Computed values

GFN1-xTB (tight binding) run on niobium tungsten selenide Nb4WSe10 (R3m), (0001) in-plane biaxial strain of +1.5% finished: DOS within ~0.4 eV of EF = 0.857 states/eV per atom
r2SCAN+D3(BJ) run on LaCu3O4 (Pm-3n) finished: DOS within ~0.4 eV of EF = 0.401 states/eV per atom
GGA-PBEsol run on zirconium hafnium gallium carbide ZrHfGaC (P3m1) finished: DOS within ~0.4 eV of EF = 0.370 states/eV per atom
rSCAN run on palladium telluride Pd3Te8 (R-3) finished: DOS within ~0.4 eV of EF = 0.513 states/eV per atom
GGA-PBEsol run on Cd3SeTe2 (Immm) finished: DOS within ~0.4 eV of EF = 0.368 states/eV per atom
HSE12s run on Fe4Co4SiGe3 (Cc) (remark: doubtful: the cells may be in different spin or electronic states, so their differences needn't come from the stated change) finished: DOS within ~0.4 eV of EF = 0.216 states/eV per atom, spin polarization near the Fermi level = -1.40 %
GGA-PBEsol run on FeCN2 (Cmcm) finished: DOS within ~0.4 eV of EF = 0.618 states/eV per atom, largest single-site spin moment (m_max) = 3.152 μB
GGA-PBEsol run on Ga2Cu4AgLiS8 (Amm2), (010) in-plane biaxial strain of +1% finished: DOS within ~0.4 eV of EF = 0.624 states/eV per atom, elastic strain energy = 1.036 meV atom⁻¹, average in-plane stress (σxx + σyy)/2 (tensile > 0) = 0.914 GPa
GGA-PBEsol run on Re13Fe3 (Amm2) (remark: doubtful) finished: DOS within ~0.4 eV of EF = 0.950 states/eV per atom, largest single-site spin moment (m_max) = 1.099 μB
r2SCAN+SOC run on intermetallic In7Pb5 (Pmm2), (001) in-plane biaxial strain of +2.25% finished: DOS within ~0.4 eV of EF = 0.469 states/eV per atom, average in-plane stress (σxx + σyy)/2 (tensile > 0) = 0.571 GPa
DFT-LDA run on AgGe2Te3 (C2/c) finished: DOS within ~0.4 eV of EF = 0.450 states/eV per atom
r²SCAN run on intermetallic Sc4Hf2TlIn (P4/mmm), (001) in-plane biaxial strain of +0.75% finished: DOS within ~0.4 eV of EF = 0.946 states/eV per atom, elastic strain energy = 0.429 meV atom⁻¹, average in-plane stress (σxx + σyy)/2 (tensile > 0) = 0.460 GPa
r²SCAN run on copper indium fluoride Cu5InF8 (R-3m) finished: DOS within ~0.4 eV of EF = 0.911 states/eV per atom
EV93 run on lanthanum manganese antimonide La3MnSb5 (P63/mcm), fixed La3TiSb5 cell (remark: doubtful) finished: DOS within ~0.4 eV of EF = 0.492 states/eV per atom
r²SCAN run on titanium niobium vanadium nitride Ti3Nb2V2N7 (R3m), (0001) in-plane biaxial strain of +1.5% finished: DOS within ~0.4 eV of EF = 0.594 states/eV per atom, average in-plane stress (σxx + σyy)/2 (tensile > 0) = 6.674 GPa
r2SCAN+SOC run on intermetallic Au8Zn2Al (C2/m), (100) in-plane biaxial strain of -2% finished: DOS within ~0.4 eV of EF = 0.263 states/eV per atom
GGA-PBEsol run on ScHf2Cr9 (R-3m) finished: DOS within ~0.4 eV of EF = 0.833 states/eV per atom
GGA-PBEsol run on lithium barium platinum oxide LiBa2PtO6 (I4/mmm) finished: DOS within ~0.4 eV of EF = 0.698 states/eV per atom
GGA-PBEsol run on intermetallic Pt2NiCu9 (Cmmm), (001) in-plane biaxial strain of +1.5% finished: DOS within ~0.4 eV of EF = 0.591 states/eV per atom, elastic strain energy = 1.904 meV atom⁻¹, average in-plane stress (σxx + σyy)/2 (tensile > 0) = 1.695 GPa
rVV10 run on intermetallic RhPdIn2 (Pm-3m) finished: DOS within ~0.4 eV of EF = 0.554 states/eV per atom
HSE run on intermetallic Fe3Co2Ni7 (C2) finished: DOS within ~0.4 eV of EF = 0.199 states/eV per atom, spin polarization near the Fermi level = 8.99 %, largest single-site spin moment (m_max) = 3.372 μB
TM run on InGeSb (Cm) finished: DOS within ~0.4 eV of EF = 0.418 states/eV per atom
LAK run on Au2CuAlTe4 (Aem2), at 1.5 GPa finished: DOS within ~0.4 eV of EF = 0.500 states/eV per atom
r2SCAN+SOC run on HfZn3AlGa2 (C2/m), C2/m order with 33% unlike pairs finished: DOS within ~0.4 eV of EF = 0.263 states/eV per atom